DFT results

DFT-r2SCAN predicts that monoclinic Nd2IrCu (P21/m) has a B_0 of 80 GPa.
DFT-r2SCAN gives orthorhombic VAl (Cmmm) a V/N of 15 Å³ per atom.
DFT-r2SCAN gives tetragonal TiNbCu (P4/nmm) a G of 54 GPa and an E of 145 GPa.
DFT-r2SCAN predicts that tetragonal VZnAl2 (P4/mmm) has a magnetization M of 0.0 μB per atom.
DFT-r2SCAN gives MgCu4Sn-type GdMgNi4 a volumetric mass density of 8.19 g/cm^3, an E_compound − E_competing phases of -38 meV atom⁻¹, a crystal binding energy relative to isolated atoms of 4.37 eV/atom and a density of states at the Fermi level of 0.51 per eV per atom.
r2SCAN+rVV10 predicts that tetragonal Sc2RhGa (P4/mmm) has a volumetric mass density of 6.24 g/cm^3, an E_compound − E_competing phases of 23 meV atom⁻¹, a crystal binding energy relative to isolated atoms of 5.18 eV/atom and a density of states at the Fermi level of 0.52 per eV per atom.
DFT-PBEsol predicts that CuAl2-type Zr2Fe has a ΔE_f of -0.2 eV/atom.
DFT-r2SCAN gives rhombohedral PaSc2 (R-3m) a volumetric mass density of 7.28 g/cm^3, an E_compound − E_competing phases of 46 meV atom⁻¹, a crystal binding energy relative to isolated atoms of 4.76 eV/atom and a density of states at the Fermi level of 1.58 per eV per atom.
DFT-r2SCAN predicts that monoclinic BaReN3 (C2/c) has a G of 24 GPa and an E of 63 GPa.
DFT-r2SCAN predicts that hexagonal MgZr4N3 (P63/mmc) (nonmagnetic calculation) has a V/N of 15 Å³ per atom.
HSE06+D3 predicts that cubic ordered In0.75Al1.25O3 (Ia-3d) has a ΔE_f of -2.6 eV/atom.
DFT-r2SCAN predicts that Ba2VS4 (P21/m) has a G of 15 GPa and an E of 39 GPa.
DFT-r2SCAN predicts that tetragonal SrMg6In2 (P4/mmm) has a volumetric mass density of 3.31 g/cm^3, an E_compound − E_competing phases of 14 meV atom⁻¹, a crystal binding energy relative to isolated atoms of 2.07 eV/atom and a density of states at the Fermi level of 0.38 per eV per atom.
DFT-r2SCAN gives cubic Ir3Ge7 (Im-3m) a V/N of 16 Å³ per atom.
DFT-r2SCAN predicts that the (310) surface of TaPd5 (C2/m) has a surface energy per unit area of 1.8 J/m^2.
r2SCAN+rVV10 predicts that tetragonal PrCr2Si2C (P4/mmm) has a V/N of 15 Å³ per atom.
the study of doping limits (r2SCAN, against HSE06's band edges) predicts that Sr2P2S6 (P21/c) has an n-type pinning energy below the CBM of 1.25 eV.
the study of adsorption in HSE06+D4 (starting from r2SCAN+rVV10's structures) gives tetragonal Tl2HgSnTe4(110) surface (I-42m) a CO adsorption energy (HSE06+D4) of -0.24 eV.
DFT-r2SCAN predicts that triclinic Lu17PtAl6O36 (P1) has a B_0 of 175 GPa.
a search for surface states (r2SCAN) gives tetragonal Ga4SnSb2Te (I-4) (remark: may differ on a face or cut of like energy; a narrow gap among heavy atoms, without spin-orbit coupling) a computed total in-gap energy width of surface states of 0.00 eV, a computed energy by which filled surface states extend into the bandgap of 0.00 eV and a computed extension of empty surface states into the gap from the conduction band edge of 0.00 eV.
DFT-r2SCAN gives tetragonal CaSiP2(001) surface (P41212) a surface energy per unit area of 0.8 J/m^2.
DFT-r2SCAN gives orthorhombic Y3PdGe3 (Imm2) a V/N of 22 Å³ per atom.
DFT-r2SCAN gives rhombohedral Ca2Al3Ge (R-3m) a magnetization M of 0.0 μB per atom.
r2SCAN+rVV10 predicts that orthorhombic Sc2TaN3(010) surface (Pnma) has a work function φ of 2.2 eV.